Simulation summary

Ca$_{2}$InN (space group Cmcm), mobile electrons
functional: HSE06+SOC
Seebeck coefficient at 600 K and a carrier concentration of 1e+18 cm⁻³: 19 uV/K
Seebeck coefficient at 600 K and a carrier concentration of 1e+19 cm⁻³: 19 uV/K
Seebeck coefficient at 600 K and a carrier concentration of 1e+20 cm⁻³: 18 uV/K
Seebeck coefficient at 600 K and a carrier concentration of 1e+21 cm⁻³: 1 uV/K

Mg$_{2}$OS (space group Pmmn), free holes
functional: r²SCAN+SOC
Seebeck coefficient at 600 K and a carrier concentration of 1e+18 cm⁻³: 674 uV/K
Seebeck coefficient at 600 K and a carrier concentration of 1e+19 cm⁻³: 476 uV/K
Seebeck coefficient at 600 K and a carrier concentration of 1e+20 cm⁻³: 278 uV/K
Seebeck coefficient at 600 K and a carrier concentration of 1e+21 cm⁻³: 88 uV/K

YSbSe$_{3}$ (space group P2$_{1}$/m), mobile electrons
functional: HSE06+SOC
Seebeck coefficient at 600 K and a carrier concentration of 1e+18 cm⁻³: -553 uV/K
Seebeck coefficient at 600 K and a carrier concentration of 1e+19 cm⁻³: -355 uV/K
Seebeck coefficient at 600 K and a carrier concentration of 1e+20 cm⁻³: -163 uV/K
Seebeck coefficient at 600 K and a carrier concentration of 1e+21 cm⁻³: -42 uV/K

Cs$_{3}$OCl (space group Pnma), free holes
functional: HSE06+SOC
remark: The holes are so heavy that they may hop rather than move in bands, which the calculation assumes
Seebeck coefficient at 600 K and a carrier concentration of 1e+18 cm⁻³: 823 uV/K
Seebeck coefficient at 600 K and a carrier concentration of 1e+19 cm⁻³: 625 uV/K
Seebeck coefficient at 600 K and a carrier concentration of 1e+20 cm⁻³: 426 uV/K
Seebeck coefficient at 600 K and a carrier concentration of 1e+21 cm⁻³: 228 uV/K

La$_{3}$(BO$_{3}$)S$_{3}$ (space group P$\bar{1}$), free holes
functional: r²SCAN+SOC
Seebeck coefficient at 600 K and a carrier concentration of 1e+18 cm⁻³: 634 uV/K
Seebeck coefficient at 600 K and a carrier concentration of 1e+19 cm⁻³: 437 uV/K
Seebeck coefficient at 600 K and a carrier concentration of 1e+20 cm⁻³: 245 uV/K
Seebeck coefficient at 600 K and a carrier concentration of 1e+21 cm⁻³: 91 uV/K

KCuThS$_{3}$ (space group Cmcm), free holes
functional: r²SCAN+SOC
Seebeck coefficient at 600 K and a carrier concentration of 1e+18 cm⁻³: 758 uV/K
Seebeck coefficient at 600 K and a carrier concentration of 1e+19 cm⁻³: 560 uV/K
Seebeck coefficient at 600 K and a carrier concentration of 1e+20 cm⁻³: 364 uV/K
Seebeck coefficient at 600 K and a carrier concentration of 1e+21 cm⁻³: 184 uV/K

antiperovskite Ho$_{3}$AlC, free holes
functional: r²SCAN+SOC
remark: The undoped crystal's own electrons and holes change the coefficient by 10 μV/K or more up to 10²⁰ per cm³ at 300 K, up to 10²¹ at 600 K and up to 10²¹ at 900 K, and the second set's often at heavier doping and lower temperature too. Those values, of which some even have their sign reversed, hang on the overlap, and on giving electrons and holes the same relaxation time. r2SCAN can close a real gap. In the DFT code and without spin-orbit coupling, HSE06 gives these bands no gap
Seebeck coefficient at 600 K and a carrier concentration of 1e+18 cm⁻³: -27 uV/K
Seebeck coefficient at 600 K and a carrier concentration of 1e+19 cm⁻³: -25 uV/K
Seebeck coefficient at 600 K and a carrier concentration of 1e+20 cm⁻³: -5 uV/K
Seebeck coefficient at 600 K and a carrier concentration of 1e+21 cm⁻³: 85 uV/K

LuCuO2 (space group R-3m), electrons
functional: HSE06+SOC
Seebeck coefficient at 600 K and a carrier concentration of 1e+18 cm⁻³: -638 uV/K
Seebeck coefficient at 600 K and a carrier concentration of 1e+19 cm⁻³: -442 uV/K
Seebeck coefficient at 600 K and a carrier concentration of 1e+20 cm⁻³: -258 uV/K
Seebeck coefficient at 600 K and a carrier concentration of 1e+21 cm⁻³: -108 uV/K

RbBe$_{2}$P$_{3}$O$_{10}$ (space group C2/c), mobile electrons
functional: r²SCAN+SOC
Seebeck coefficient at 600 K and a carrier concentration of 1e+18 cm⁻³: -505 uV/K
Seebeck coefficient at 600 K and a carrier concentration of 1e+19 cm⁻³: -309 uV/K
Seebeck coefficient at 600 K and a carrier concentration of 1e+20 cm⁻³: -132 uV/K

ordered Sr$_{0.5}$Ca$_{1.5}$Ge (space group Pmc2$_{1}$), free holes
functional: HSE06+SOC
Seebeck coefficient at 600 K and a carrier concentration of 1e+18 cm⁻³: 568 uV/K
Seebeck coefficient at 600 K and a carrier concentration of 1e+19 cm⁻³: 372 uV/K
Seebeck coefficient at 600 K and a carrier concentration of 1e+20 cm⁻³: 186 uV/K
Seebeck coefficient at 600 K and a carrier concentration of 1e+21 cm⁻³: 65 uV/K

Cs$_{3}$AuGe$_{4}$ (space group Pmmn), mobile electrons
functional: r²SCAN+SOC
remark: The undoped crystal's own electrons and holes change the coefficient by 10 μV/K or more up to 10¹⁸ per cm³ at 900 K, and the second set's often at heavier doping and lower temperature too. Those values hang on the gap, and on giving electrons and holes the same relaxation time. r2SCAN usually makes a gap too narrow. HSE06 gives these bands a gap of 1.24 eV
Seebeck coefficient at 600 K and a carrier concentration of 1e+18 cm⁻³: -599 uV/K
Seebeck coefficient at 600 K and a carrier concentration of 1e+19 cm⁻³: -401 uV/K
Seebeck coefficient at 600 K and a carrier concentration of 1e+20 cm⁻³: -209 uV/K
Seebeck coefficient at 600 K and a carrier concentration of 1e+21 cm⁻³: -64 uV/K

TlAs$_{2}$O$_{6}$ (space group P$\bar{3}$1m), free holes
functional: HSE06+SOC
Seebeck coefficient at 600 K and a carrier concentration of 1e+18 cm⁻³: 755 uV/K
Seebeck coefficient at 600 K and a carrier concentration of 1e+19 cm⁻³: 557 uV/K
Seebeck coefficient at 600 K and a carrier concentration of 1e+20 cm⁻³: 359 uV/K
Seebeck coefficient at 600 K and a carrier concentration of 1e+21 cm⁻³: 164 uV/K